When the aqueous cleavage of the Si-O bond of SiF3-OSO2OH (a cluster model of SiO2 in sulfuric acid) by HF (1 M etchant, 3 more waters treated explicitly, associative channel) is calculated with r2SCAN-D4/SMD//B3LYP-D4 (remark: this method missed its lab check), the Gibbs energy barrier at 25 °C (largest rise from the reactants or any minimum reached first) is 17.4 kJ/mol and the log10 of the Eyring rate per bond in s⁻¹ (25 °C, 1 mol/L of etchant) is 9.7.
When the breaking of the Zr-O bond in a cluster model of ZrO2, Zr(OH)3-OZr(OH)3, on reaction with HF2⁻ in the aqueous phase (microsolvated by 3 extra waters, 1 mol/L etchant, metal binds the entering ligand first) is calculated with ωB97M-V/C-PCM//B3LYP-D4 (remark: this method missed its lab check; the metal has fewer neighbors than in many solids, so may react far more easily than its film; the metal may hold too few waters; ωB97M-V's barriers on metals are below measured ones; forms with a further bridge, which can be much lower, were left out), the Gibbs energy barrier at 25 °C (largest rise from the reactants or any minimum reached first) is 67.1 kJ/mol and the log10 of the Eyring rate per bond in s⁻¹ (25 °C, 1 mol/L of etchant) is 1.0.
We ran ωB97M-V/C-PCM//B3LYP-D4 on hydrolysis of the Ge–Ge bond in the SiGe cluster model GeH(SiH3)2-GeH3 in aqueous solution (adduct-free direct route in pure H₂O, 3 explicit waters in addition to the reactants) (remark: this method missed its lab check; ωB97M-V's barriers for Ge and SiGe are far above those from measured etch rates) and found that its Gibbs energy barrier at 25 °C (largest rise from the reactants or any minimum reached first) is 191.4 kJ/mol and its log10 of the Eyring rate per bond in s⁻¹ (25 °C, in pure water) is -20.7.
When the aqueous cleavage of the Si-C bond of Si(OH)3-C≡CH (a cluster model of a low-k film, as made or after a plasma) by HF2⁻ (1 M etchant, 3 more waters treated explicitly, associative channel) is calculated with ωB97M-V/C-PCM//B3LYP-D4 (remark: this method missed its lab check; B3LYP-D4 and ωB97M-V disagree, so the saddle may be misplaced), the Gibbs energy barrier at 25 °C (largest rise from the reactants or any minimum reached first) is 58.3 kJ/mol and the log10 of the Eyring rate per bond in s⁻¹ (25 °C, 1 mol/L of etchant) is 2.6.
We ran ωB97M-V/SMD//B3LYP-D4 on the aqueous cleavage of the Si-O bond of Si(OSiH3)2(CH3)-OSiH3 (a cluster model of a low-k organosilicate) by water (helped by NH4⁺) (1 M etchant, 3 more waters treated explicitly, associative channel) (remark: this method missed its lab check) and found that its Gibbs energy barrier at 25 °C (largest rise from the reactants or any minimum reached first) is 119.9 kJ/mol, its log10 of the Eyring rate per bond in s⁻¹ (25 °C, 1 mol/L of etchant) is -8.2 and its log10 of the second-order Eyring rate constant per bond in L mol⁻¹ s⁻¹ (25 °C, dilute limit) is -8.2.
When the aqueous cleavage of the Si-N bond of Si(NH2)3-NHSi(OH)3 (a cluster model of silicon nitride) by HF2⁻ (3 further explicit waters, etchant at 1 mol/L, associative path) is calculated with r2SCAN-D4/SMD//B3LYP-D4 (remark: this method missed its lab check; probably overstates the barrier, as another protonated group would leave first; ωB97M-V's Si-N barriers are far below those from measured etch rates), the Gibbs energy barrier at 25 °C (largest rise from the reactants or any minimum reached first) is 38.0 kJ/mol and the log10 of the Eyring rate per bond in s⁻¹ (25 °C, 1 mol/L of etchant) is 6.1.
We ran r2SCAN-D4/SMD//B3LYP-D4 on Si(OH)2F-H oxidation at the Si-H bond (oxidant: AcOOH, solvent: water) (+3 explicit H₂O, c(etchant) = 1 mol/L, stepwise oxidation, alternative to the most favorable path found) (remark: this method missed its lab check) and found that its Gibbs energy barrier at 25 °C (largest rise from the reactants or any minimum reached first) is 46.1 kJ/mol.
When aqueous-phase Si–N bond cleavage by H2O, aided by F⁻, in the SiN_x model cluster Si(OH)3-N(SiH3)2 (explicit solvation by 3 extra waters, 1 molar etchant, direct channel, not via an adduct) is calculated with ωB97M-V/C-PCM//B3LYP-D4 (remark: this method missed its lab check; ωB97M-V's Si-N barriers are far below those from measured etch rates), the Gibbs energy barrier at 25 °C (largest rise from the reactants or any minimum reached first) is 94.2 kJ/mol and the log10 of the Eyring rate per bond in s⁻¹ (25 °C, 1 mol/L of etchant) is -3.7.
We ran r2SCAN-D4/SMD//B3LYP-D4 on the breaking of the Hf-O bond in a cluster model of HfO2, Hf(OH)3-OHf(OH)3, on reaction with HF2⁻ in the aqueous phase (explicit solvation by 3 extra H2O, etchant conc. 1 M, alternate mechanism to the lowest found, via initial addition of the new ligand to the metal) (remark: this method missed its lab check; the metal has fewer neighbors than in many solids, so may react far more easily than its film; the metal may hold too few waters; ωB97M-V's barriers on metals are below measured ones; forms with a further bridge, which can be much lower, were left out) and found that its Gibbs energy barrier at 25 °C (largest rise from the reactants or any minimum reached first) is 45.1 kJ/mol.
When aqueous-phase Si–N bond cleavage by H2O, aided by H3PO4, in the SiO_xN_y model cluster Si(OSiH3)(NH2)2-NHSiH3 (with 3 extra explicit water molecules and 1 M etchant, via an associative route other than the lowest route identified) is calculated with ωB97M-V/C-PCM//B3LYP-D4 (remark: this method missed its lab check; ωB97M-V's Si-N barriers are far below those from measured etch rates), the Gibbs energy barrier at 25 °C (largest rise from the reactants or any minimum reached first) is 96.3 kJ/mol.
When the aqueous oxidation of the Si-H bond of Si(OSiH3)(SiH3)2-H (a cluster model of silicon's native oxide) by H2O2 (3 further explicit waters, etchant at 1 mol/L, multistep oxidation) is calculated with ωB97M-V/SMD//B3LYP-D4 (remark: this method missed its lab check), the Gibbs energy barrier at 25 °C (largest rise from the reactants or any minimum reached first) is 128.6 kJ/mol, the log10 of the Eyring rate per bond in s⁻¹ (25 °C, 1 mol/L of etchant) is -9.7 and the log10 of the second-order Eyring rate constant per bond in L mol⁻¹ s⁻¹ (25 °C, dilute limit) is -9.7.
When the wet-etch step in which aqueous HF2⁻ breaks the Ge-H bond of SiGe (modeled as the cluster GeH(SiH3)F-H) (1 M etchant, 3 more waters treated explicitly, associative channel) is calculated with r2SCAN-D4/SMD//B3LYP-D4 (remark: this method missed its lab check; ωB97M-V's barriers for Ge and SiGe are far above those from measured etch rates), the Gibbs energy barrier at 25 °C (largest rise from the reactants or any minimum reached first) is 99.0 kJ/mol and the log10 of the Eyring rate per bond in s⁻¹ (25 °C, 1 mol/L of etchant) is -4.5.
When the aqueous cleavage of the Si-O bond of Si(CH3)3-OSiH3 (a cluster model of a low-k organosilicate) by HF with acetic acid (3 additional explicit water molecules, 1 M preassociated etchant, direct pathway without adduct formation) is calculated with ωB97M-V/C-PCM//B3LYP-D4 (remark: this method missed its lab check), the Gibbs energy barrier at 25 °C (largest rise from the reactants or any minimum reached first) is 108.7 kJ/mol and the log10 of the Eyring rate per bond in s⁻¹ (25 °C, 1 mol/L of preassociated etchant) is -6.2.
We ran ωB97M-V/SMD//B3LYP-D4 on the aqueous oxidation of the Si-Si bond of SiH2(OH)-SiH2PH2 (a cluster model of phosphorus-doped silicon) by H2O2 (1 M etchant, +3 explicit H2O, multi-step oxidation) (remark: this method missed its lab check) and found that its Gibbs energy barrier at 25 °C (largest rise from the reactants or any minimum reached first) is 92.2 kJ/mol, its log10 of the Eyring rate per bond in s⁻¹ (25 °C, 1 mol/L of etchant) is -3.4 and its log10 of the second-order Eyring rate constant per bond in L mol⁻¹ s⁻¹ (25 °C, dilute limit) is -3.4.
When the hydrolytic cleavage by liquid water of the Si–O bond in Si(NH2)3-OSiH3 (a molecular model of SiO_xN_y) (pure water, 3 explicit water molecules added, associative alternative to the lowest pathway identified) is calculated with DLPNO-CCSD(T)/CBS//B3LYP-D4 plus ωB97M-V/SMD solvation (remark: this method missed its lab check), the Gibbs energy barrier at 25 °C (largest rise from the reactants or any minimum reached first) is 89.2 kJ/mol.
When the aqueous oxidation of the Ge-H bond of GeH(GeH3)2-H (a cluster model of germanium) by H2O2 with NH3 (concerted oxidation pathway, 3 extra explicit waters, 1 mol L⁻¹ pre-associated etchant) is calculated with ωB97M-V/C-PCM//B3LYP-D4 (remark: this method missed its lab check; B3LYP-D4 and ωB97M-V disagree, so the saddle may be misplaced; probably too high, as this functional overestimates saddles with a long O-O bond; ωB97M-V's barriers for Ge and SiGe are far above those from measured etch rates), the Gibbs energy barrier at 25 °C (largest rise from the reactants or any minimum reached first) is 177.1 kJ/mol and the log10 of the Eyring rate per bond in s⁻¹ (25 °C, 1 mol/L of preassociated etchant) is -18.2.